DFT results

PBEsol at r2SCAN's lattice run on diamond cubic Si, selenium substitutional paired with a nitrogen substitutional (Se_Si–N_Si), trigonal C_3v center, charge q = +1 finished: average distance between the defect N and its 3 neighbouring Si atoms in a supercell of 64 lattice sites = 1.840 Å